Simulation summary

Within SevenNet-l3i5 (machine-learned potential), ordered GeS0.2Se0.4Te0.4 [P1, no. 1] (Cm ordering, 40% unlike pairs) is found to have an energy relative to the Cm order with 0% unlike pairs of 5.205 meV/atom.